Calculated properties

compound & symmetry & case & theory & remark & result \\
\hline
I atom transfer from adsorbed Al(CH$_2$CHCH$_2$)I to the Al-terminated NiAl(100) surface, leaving Al(CH$_2$CHCH$_2$)* & - & - & harmonic transition-state theory on r2SCAN+rVV10//rev-vdW-DF2 & the same calculation in rev-vdW-DF2 missed its lab check on barriers & log10 of the rate constant of the forward reaction in s⁻¹ at 200 °C 12.3; log10 of the rate constant of the forward reaction in s⁻¹ at 300 °C 12.3; log10 of the rate constant of the forward reaction in s⁻¹ at 400 °C 12.3; log10 of the site-normalized backward rate constant in s⁻¹ at unit coverages, 300 °C 7.8 \\
Mo$_3$Si (molybdenum silicide) & No. 223 & one P atom captured by the Si monovacancy, P next to 12 Mo & DFT-r2SCAN & - & smallest ħω of the three localized P modes in a rigid host lattice 31 meV; P vibrational energy ħω (middle of three modes, frozen host lattice) 31 meV; vibrational quantum hν of P in a rigid host (stiffest of three modes) 31 meV \\
ZrSiO4 & I41/amd & Al on Si's site next to a vacancy of O, in its lowest form at each charge & DFT-HSE06 & the supercell may bias an open shell's anisotropy; it may have changed its form; not checked against measurements & thermodynamic transition level ε(+2/+1) relative to the valence band maximum under +2% biaxial strain in the (001) plane 0.793 eV \\
(101) face of alpha-cristobalite (SiO$_2$) bearing 4.9 fluorine atoms per square nanometer & - & C atom (bonded to 3 H and C; one of 2 alike) of intact adsorbed AlMe2(OiPr), coverage 0.61 per nm² & r2SCAN+rVV10 & - & r(C-H) 1.09 Å; internuclear distance of the carbon-carbon bond 1.51 Å; vertical offset Δz from the highest non-H atom of the pre-adsorption surface 1.7 Å \\
otherwise H-covered GaN(0001) & - & reaction Zn(C2H5)2(g) + NH2* → NH(ZnC2H5)* + C2H6(g) (exchange with a surface group; the two bonds swap partners) at a surface Ga atom, H on three top atoms in four, a neighbouring Ga bears H, 1.05 nm² cell & ωB97M-V//r2SCAN+rVV10 & not checked against measurements; a barrierless path may exist; a higher saddle may lie on the way; the saddle covers only a later part of the step; the surface rearranged as it relaxed & barrier height with respect to the start of the path 1.80 eV; E$_{TS}$ − E(separated reactants) -0.67 eV; ΔE‡_overall, largest rise from any state to a subsequent one, desorption step included 1.80 eV \\
aqueous reaction Si(OH)3(OC(O)(CH3)) + H3PO4 → CH3COOH + Si(OH)3(OP(O)(OH)2) & - & undissociated molecules at 1 mol/L in pure water, no explicit solvent & ωB97M-V/C-PCM//B3LYP-D4 & checked against only a few measurements & ΔG of reaction (25 °C) -17.7 kJ mol⁻¹ \\
the reaction Al(Me-amd)(CH3)* → Al(Me-amd)* + CH3* on Al-terminated Ni2Al3(10-11) & - & Me-amd: N,N'-dimethylacetamidinate & harmonic transition-state theory on RPBE//rev-vdW-DF2 & the saddle has no imaginary mode on a rigid slab & log10 of the rate constant of the forward reaction in s⁻¹ at 200 °C -6.0; log10 of the rate constant of the forward reaction in s⁻¹ at 300 °C -2.9; log10 of the rate constant of the forward reaction in s⁻¹ at 400 °C -0.7; log10 of the site-normalized backward rate constant in s⁻¹ at unit coverages, 300 °C 1.1 \\
hydroxylated monoclinic ZrO2(-111), with 4.5 bridging OH per nm² & - & surface Zr atom (bonded to 6 O, and to N of the adsorbate; 1.5 Å below the adsorbate-free surface's top heavy atom) beside intact adsorbed trisilylamine, coverage 0.75 per nm² & HSE06 ΔSCF on r2SCAN+rVV10 geometries & its lab check passed, but had no case like this; less sure for a transition metal in a compound & Zr 3d5/2 binding energy shift relative to the substrate peak -0.01 eV \\
the aqueous cleavage of the Si-O bond of Si(OH)2-O in the ring Si(OH)2O(SiH2O) (a cluster model of strained SiO2) by water & - & 3 further explicit waters, in pure water, associative path & ωB97M-V/SMD//B3LYP-D4 & this method missed its lab check; rough, as its top isn't a saddle & gas-phase electronic contribution to the activation free energy at 25 °C -12.3 kJ mol⁻¹; implicit solvation contribution to the free energy barrier at 25 °C -17.2 kJ mol⁻¹ \\
p(2×2)-O/Ir(111) (0.25 ML, fcc hollow) & - & surface Ir atom (bonded to 9 Ir, and to O of the adsorbate; 1.2 Å below the adsorbate-free surface's top heavy atom) beside intact adsorbed tBuOH, coverage 0.98 per nm² & r2SCAN+rVV10 & - & Ir-Ir bond length (min) 2.71 Å; length of the longest iridium–iridium bond 2.74 Å; surface–adsorbate Ir–O bond length 2.22 Å \\
a rearranged form of fluorinated α-Al2O3(1-102), with terminal F and bridging F, after replacing 1.6 O per nm² by 2 F each & - & 1.22 nm² cell & HSE06//r2SCAN+rVV10 & a rebuilt layer, which a real surface needn't reach & change in vacuum level on surface modification, aligned to the potential in the slab interior 1.08 eV \\
inward migration of H at the ScSi(010) surface with Sc termination & - & axes c < a < b, the most weakly bound atom of an adsorbed layer of 10.3 H atoms/nm² (6 per cell), with the others left on the surface, from its most stable site up to 2.15 Å deep to that 2.15 to 4.3 Å deep & r2SCAN+rVV10 on rescaled rev-vdW-DF2 geometries & not checked against measurements; not the effective barrier, as the route passes a lower minimum that would trap the atom & energy of the saddle point relative to the starting site, without zero-point energy 0.16 eV \\
ordered Sc$_{0.125}$Al$_{0.875}$N & No. 8 & Bi$_{\mathrm{Sc}}$, an ordered alloy & DD-RSH-CAM & spin-orbit coupling matters here, and is left out & E(+1/+2) - E$_{VBM}$ 2.90 eV; E$_{CBM}$ - E(+1/+2) 3.11 eV; E(0/+1) - E$_{VBM}$ 3.51 eV; E$_{CBM}$ - E(0/+1) 2.50 eV \\
gaseous Mg(iPr-amd)2 & - & name: bis(N,N'-diisopropylacetamidinato)magnesium & G0W0@ωB97X-D3(BJ)//ωB97X-D3(BJ) & not checked against measurements & binding energy of occupied level 2, counted from the highest, with levels of like energy grouped 7.4 eV; binding energy of occupied level 3, counted from the highest, with levels of like energy grouped 9.3 eV; binding energy of occupied level 4, counted from the highest, with levels of like energy grouped 10.1 eV; binding energy of occupied level 5, counted from the highest, with levels of like energy grouped 10.3 eV; binding energy of occupied level 6, counted from the highest, with levels of like energy grouped 10.9 eV; binding energy of occupied level 7, counted from the highest, with levels of like energy grouped 11.8 eV \\
HfC (hafnium carbide) & No. 225 & one Cl atom captured by the C monovacancy, Cl next to 6 Hf & DFT-r2SCAN & not checked against measurements & binding energy E$_b$ between the vacancy and the Cl interstitial (zero-point vibrations omitted, positive if binding is favourable) 5.32 eV; binding energy E$_b$ between the vacancy and the Cl interstitial (zero-point vibrations included, positive if binding is favourable) 5.32 eV \\
amorphous HfO$_2$ surface carrying 6.7 × 10¹⁴ OH/cm² & - & band of the bend of OH bonded to two Hf (mixed with the Hf-O stretch of OH bonded to two Hf; symmetric Hf-O stretch of OH bonded to two Hf; the 6th highest in wavenumber of 7 such; one mode per cell) at the reacting site after the step O-HfCl3* + H2O → O-HfCl2(OH)* + HCl (earlier: HfCl4 binds at O-H and loses Cl as HCl), 1.2 nm² cell & DFT-PBEsol & not checked against measurements; one small patch, and a learned potential made the glass; the product may have lower forms & per-cell infrared absorption intensity for light polarized normal to the surface 6.3 km/mol \\
C substituting for Si at the coincidence interface of Si-terminated CoSi2(111) with Si-terminated 3C-SiC(111) & - & substituting for Si 0.8 Å from the interface plane, one solute atom per 1.10 nm², matched at 9:13 surface cells, rotated by 13.9°, SiC strained by 1.5% and 1.5% & DFT-r2SCAN & not checked against measurements; an idealized interface, with no sites tried inside the SiC & E$_{seg}$ vs. substitutional solute in bulk CoSi$_2$ (E$_{seg}$ < 0: segregation favored) -1.72 eV \\
amorphous In-Ga-O with In:Ga = 1:5 & - & O atom (bonded to 2 In and 1 Ga; to 1 In and 2 Ga without the defect; 2.45 Å from the defect) at interstitial H (charge -1; as H on metal; nearest metals Ga at 1.5 Å, In at 2.5 Å, Ga at 2.8 Å, Ga at 2.9 Å and Ga at 3.2 Å) & DFT-r2SCAN & such values missed their lab check; a learned potential made the glass; usually not the lowest form at this charge & ¹⁷O QCC (C_Q) 5.80 MHz; electric-field-gradient (EFG) asymmetry η 0.76 \\
gas-phase ligand exchange Ru(CH3)Cp(CO)2 + Al(CH3)3 → Ru(CH3)2(CO)2 + Al(CH3)2Cp & - & - & transition-state theory with Eckart tunneling on r2SCAN-D4//ωB97X-D3(BJ) & not checked against measurements; in ωB97M-V at 300 °C it's limited by the products' separation, so only an upper bound & log10 k at 100 °C (high-pressure limit, k in cm³ molecule⁻¹ s⁻¹) -34.8; log10 k at 200 °C (high-pressure limit, k in cm³ molecule⁻¹ s⁻¹) -29.0; log10 k at 300 °C (high-pressure limit, k in cm³ molecule⁻¹ s⁻¹) -25.3; log10 k at 400 °C (high-pressure limit, k in cm³ molecule⁻¹ s⁻¹) -23.0 \\
beta-Si3N4 & P63/m & Tc on Si's site, net spin 2 μB at charge +1 and 1 μB at charge 0 & DFT-HSE06 & such values missed their lab check & ΔE$_{rel}$ at q = +1, initial geometry q = 0 0.59 eV; S (q = +1, from the q = 0 geometry) 9.3; effective phonon energy at charge +1, +1/0 configuration coordinate 50 meV; ΔE$_{rel}$ at q = 0, initial geometry q = +1 0.59 eV; S (q = 0, from the q = +1 geometry) 9.3; effective phonon energy at charge 0, +1/0 configuration coordinate 50 meV \\
Os & No. 194 & migration of the F interstitial, in the fastest direction, along [001] & PBEsol + harmonic transition-state theory on rescaled r2SCAN geometries and vibrations & not checked against measurements; most of the impurity would be trapped at vacancies, so a measured diffusivity would be lower; reaching this path from the most stable site may cost more & log₁₀ D (D in m²/s) at 100 °C -19.6; log₁₀ D (D in m²/s) at 400 °C -13.6; log₁₀ D (D in m²/s) at 800 °C -10.8; diffusion E$_a$ (local Arrhenius slope, 400 °C) 1.01 eV; log₁₀[D₀/(m² s⁻¹)] at 400 °C -6.0 \\
CF$_2$O/Rh(100) adsorption system & - & - & r2SCAN+rVV10//rev-vdW-DF2 & the same calculation in rev-vdW-DF2 missed its lab check on binding energies; some starts fell apart, so it may be short-lived & free energy of adsorption with harmonic vibrational contributions at 200 °C and 10 Pa 0.17 eV; free energy of adsorption with harmonic vibrational contributions at 300 °C and 10 Pa 0.43 eV; free energy of adsorption with harmonic vibrational contributions at 400 °C and 10 Pa 0.69 eV \\
amorphous In-Zn oxide (In:Zn = 1:2) & - & O atom (bonded to 1 In and 2 Zn; 3.15 Å from the defect) at interstitial H (charge -1; as a hydroxyl; nearest metals Zn at 2.5 Å, Zn at 2.6 Å, Zn at 2.6 Å, In at 2.7 Å and In at 2.7 Å) & LAK on r2SCAN geometries & such values missed their lab check; a learned potential made the glass; it may ionize in a larger cell; metals trap two of the electrons, and in HSE06 such forms are almost never as stable as charge +1; includes a lasting rearrangement of the glass & ¹⁷O QCC (C_Q) 4.44 MHz \\
4H-SiC & No. 186 & Ga$_{\mathrm{Si}}$-B$_{\mathrm{Si}}$ complex, 4H polytype, charge 0, on the Si site with 4 C at 1.89 to 1.90 Å, atom: C with 1 B at 1.63 Å, 2 Si at 1.89 Å and 1 Ga at 2.15 Å, 1.6 Å from the defect & DFT-r2SCAN & - & ground-state Bader charge of C -2.23 e \\